Computed values

monoclinic FeCoPt2 (space group Cm, no. 8), (010) facet, d_slab = 6.7 Å by HSE06 (remark: doubtful: it includes the strain energy of another functional's geometry) => surface energy per unit area 1.9 J m⁻²
orthorhombic BaAg2SiSe2Te2 (space group Fmm2, no. 42), (110) facet, d_slab = 3.6 Å by PBEsol => surface energy per unit area 0.3 J m⁻²
tetragonal CrNiN2 (space group I-42d, no. 122), (110) facet, d_slab = 6.1 Å by SevenNet-l3i5 (machine-learned potential) => surface energy per unit area 1.1 J m⁻²
cubic Sc6Si2C (space group Fm-3m, no. 225), (111) facet, d_slab = 10.0 Å by r2SCAN => surface energy per unit area 1.2 J m⁻²
Sc3P2 (space group Pnma), (010) surface, 3.7 Å film by HSE06 (remark: doubtful: it includes the strain energy of another functional's geometry) => surface energy per unit area 1.6 J m⁻²
tetragonal U2Fe2Sn (space group P4/mbm, no. 127), (100) facet, d_slab = 10.8 Å by HSE06 (remark: doubtful: it includes the strain energy of another functional's geometry) => surface energy per unit area 1.7 J m⁻²
tetragonal Hf2Pd3Ag (space group P4mm, no. 99), (110) facet, d_slab = 7.3 Å by PET-OMat-S (machine-learned potential) => surface energy per unit area 1.4 J m⁻²
SnTaNbO6 (space group Cm), (010) surface, 5.8 Å film by HSE06 => surface energy per unit area 0.5 J m⁻²
monoclinic Au2Ag3Zn6 (space group C2/m, no. 12), (100) facet, d_slab = 18.7 Å by LDA (remark: doubtful: it includes the strain energy of another functional's geometry) => surface energy per unit area 1.0 J m⁻²
tetragonal Fe3Pt2Ni5 (space group P4/mmm, no. 123), (110) facet, d_slab = 7.3 Å by r2SCAN => surface energy per unit area 2.2 J m⁻²
La2Rh3Ge (space group P63/mmc), (10-10) surface, 9.7 Å film by HISS (remark: doubtful: it includes the strain energy of another functional's geometry) => surface energy per unit area 1.2 J m⁻²
hexagonal Ag3InGa3 (space group P6_3/mmc, no. 194), (0001) facet, d_slab = 11.9 Å by SG4 (remark: doubtful: it includes the strain energy of another functional's geometry) => surface energy per unit area 0.6 J m⁻²
monoclinic RuAsSe (space group P2_1/c, no. 14), (001) facet, d_slab = 8.5 Å by revTPSS (remark: doubtful: it includes the strain energy of another functional's geometry) => surface energy per unit area 1.0 J m⁻²
monoclinic Sr2CdTeO6 (space group C2/m, no. 12), (010) facet, d_slab = 8.6 Å by r2SCAN+D4 => surface energy per unit area 1.3 J m⁻²
rhombohedral Pb2CdSn2S5 (space group R-3m, no. 166), (11-20) facet, d_slab = 6.1 Å by LDA (remark: doubtful: it includes the strain energy of another functional's geometry) => surface energy per unit area 0.6 J m⁻²
orthorhombic FrGaP (space group Immm, no. 71), (100) facet, d_slab = 7.7 Å by r2SCAN+SOC (remark: doubtful: it includes the strain energy of another functional's geometry) => surface energy per unit area 0.7 J m⁻²
In4AlPAs4 (space group I-4m2), (100) surface, 8.4 Å film by r2SCAN => surface energy per unit area 0.6 J m⁻²
CaPtZnAl2 (space group I4mm), (100) surface, 6.2 Å film by LDA (remark: doubtful: it includes the strain energy of another functional's geometry) => surface energy per unit area 1.4 J m⁻²
UAs (space group Pm-3m), (110) surface, 12.2 Å film by r2SCAN (remark: doubtful: it includes the strain energy of another functional's geometry) => surface energy per unit area 0.9 J m⁻²
monoclinic AgGaOS (space group P2_1/c, no. 14), (110) facet, d_slab = 9.2 Å by vdW-DF2 (remark: doubtful: it includes the strain energy of another functional's geometry) => surface energy per unit area 0.3 J m⁻²
CaLaPt4In2 (space group P-6m2), (11-20) surface, 6.9 Å film by PBEsol => surface energy per unit area 1.1 J m⁻²
SrSnO3 (space group R-3c), (11-20) surface, 11.5 Å film by rigid-ion Morse (force field) (remark: doubtful) => surface energy per unit area 1.7 J m⁻²
tetragonal VMo4Ge3 (space group I4/mcm, no. 140), (101) facet, d_slab = 6.5 Å by r2SCAN => surface energy per unit area 2.0 J m⁻²
cubic TiAuZn2 (space group Fm-3m, no. 225), (110) facet, d_slab = 8.7 Å by PET-OMAD-S (machine-learned potential) => surface energy per unit area 1.4 J m⁻²
tetragonal W2Mo3 (space group I4/mmm, no. 139), (110) facet, d_slab = 8.9 Å by r2SCAN => surface energy per unit area 3.2 J m⁻²
orthorhombic Mn6FeCo5 (space group Immm, no. 71), (001) facet, d_slab = 5.9 Å by PET-OMat-S (machine-learned potential) => surface energy per unit area 2.4 J m⁻²
hexagonal Y2Pd6Sb3 (space group P-62m, no. 189), (10-10) facet, d_slab = 13.1 Å by HSE06 (remark: doubtful: it includes the strain energy of another functional's geometry) => surface energy per unit area 0.8 J m⁻²
SrZn2GeSi (space group I4mm), (100) surface, 6.5 Å film by N12 (remark: doubtful: it includes the strain energy of another functional's geometry) => surface energy per unit area 0.9 J m⁻²
orthorhombic Sr2Ga3 (space group Fdd2, no. 43), (100) facet, d_slab = 10.4 Å by PBEsol => surface energy per unit area 0.8 J m⁻²
monoclinic La6GeSe5 (space group C2/m, no. 12), (010) facet, d_slab = 12.8 Å by HISS (remark: doubtful: it includes the strain energy of another functional's geometry) => surface energy per unit area 0.8 J m⁻²
monoclinic Hf4ZrC2N3 (space group C2/m, no. 12), (110) facet, d_slab = 9.1 Å by HSE06 (remark: doubtful: it includes the strain energy of another functional's geometry) => surface energy per unit area 3.3 J m⁻²
trigonal CaSnTeO6 (space group P312, no. 149), (11-20) facet, d_slab = 5.3 Å by MACE-MPA-0+D3(BJ) (machine-learned potential) => surface energy per unit area 1.4 J m⁻²